| Crystal | Space group | Case | Theory | Remark | Result |
|---|---|---|---|---|---|
| AlSiTi(010) slab | Cmcm | - | RPBE | on (010), next to Si and Ti | RPBE energy barrier for N2 dissociation from the molecularly adsorbed state 1.82 eV; RPBE activation energy for N2 dissociation from the gas phase 1.47 eV; RPBE energy of the N2 dissociation transition state relative to the gas-phase molecule and clean surface 1.474 eV |
| MnFeSi2 | P21 | (100) surface | RPBE | on (100), next to Fe, Mn and Si | RPBE energy barrier for N2 dissociation from the molecularly adsorbed state 2.48 eV; RPBE activation energy for N2 dissociation from the gas phase 1.88 eV; DFT-RPBE energy of side-by-side N2 dissociation products 0.61 eV; RPBE energy of the N2 dissociation transition state relative to the gas-phase molecule and clean surface 1.877 eV |
| U(001) slab | Cmcm | - | RPBE | on (001) | RPBE energy barrier for N2 dissociation from the molecularly adsorbed state 0.57 eV; DFT-RPBE energy of side-by-side N2 dissociation products -2.94 eV |
| ordered W0.5Mo0.5(010) slab | Cmmm | - | RPBE | on (010), next to Mo and W | RPBE energy barrier for N2 dissociation from the molecularly adsorbed state 0.45 eV; DFT-RPBE energy of side-by-side N2 dissociation products -2.54 eV |
| Ga8RhY2(001) slab | P4/mmm | - | RPBE | on the YGa side of (001), next to Ga and Y | RPBE energy barrier for N2 dissociation from the molecularly adsorbed state 2.12 eV; RPBE activation energy for N2 dissociation from the gas phase 1.89 eV; DFT-RPBE energy of side-by-side N2 dissociation products 1.09 eV; RPBE energy of the N2 dissociation transition state relative to the gas-phase molecule and clean surface 1.89 eV |
| Ga4LaPt6(20-21) slab | P-6m2 | - | RPBE | on the Ga side of (20−21), next to Ga, La and Pt | RPBE energy barrier for N2 dissociation from the molecularly adsorbed state 2.97 eV; RPBE activation energy for N2 dissociation from the gas phase 2.85 eV; DFT-RPBE energy of side-by-side N2 dissociation products 2.65 eV; RPBE energy of the N2 dissociation transition state relative to the gas-phase molecule and clean surface 2.855 eV |
| IrRu2(103) slab | I4/mmm | - | RPBE | on (103), next to Ru | RPBE energy barrier for N2 dissociation from the molecularly adsorbed state 1.57 eV; RPBE activation energy for N2 dissociation from the gas phase 1.15 eV; DFT-RPBE energy of side-by-side N2 dissociation products -1.06 eV; RPBE energy of the N2 dissociation transition state relative to the gas-phase molecule and clean surface 1.152 eV |
| SrZn(101) slab | Pnma | - | RPBE | on (101), next to Sr and Zn | RPBE energy barrier for N2 dissociation from the molecularly adsorbed state 1.15 eV; RPBE activation energy for N2 dissociation from the gas phase 1.04 eV; DFT-RPBE energy of side-by-side N2 dissociation products -0.78 eV; RPBE energy of the N2 dissociation transition state relative to the gas-phase molecule and clean surface 1.043 eV |
| Ni3Si(111) slab | Pm-3m | - | RPBE | on (111), next to Ni and Si | RPBE energy barrier for N2 dissociation from the molecularly adsorbed state 2.88 eV; RPBE activation energy for N2 dissociation from the gas phase 2.69 eV; DFT-RPBE energy of side-by-side N2 dissociation products 2.65 eV; RPBE energy of the N2 dissociation transition state relative to the gas-phase molecule and clean surface 2.693 eV |
| HfZr2Mn9 | P3m1 | (10-10) surface | RPBE | on the Zr2Mn side of (10−10), next to Mn and Zr | RPBE energy barrier for N2 dissociation from the molecularly adsorbed state 0.83 eV; DFT-RPBE energy of side-by-side N2 dissociation products -3.47 eV |
| Ga8IrSc2(113) slab | P4/mmm | - | RPBE | on (113), next to Ga and Sc | RPBE energy barrier for N2 dissociation from the molecularly adsorbed state 2.01 eV; RPBE activation energy for N2 dissociation from the gas phase 1.80 eV; DFT-RPBE energy of side-by-side N2 dissociation products 0.17 eV; RPBE energy of the N2 dissociation transition state relative to the gas-phase molecule and clean surface 1.795 eV |
| Co3Ni8(113) slab | C2/m | - | RPBE | on (113), next to Co and Ni | RPBE energy barrier for N2 dissociation from the molecularly adsorbed state 2.19 eV; RPBE activation energy for N2 dissociation from the gas phase 2.00 eV; DFT-RPBE energy of side-by-side N2 dissociation products 0.25 eV; RPBE energy of the N2 dissociation transition state relative to the gas-phase molecule and clean surface 2 eV |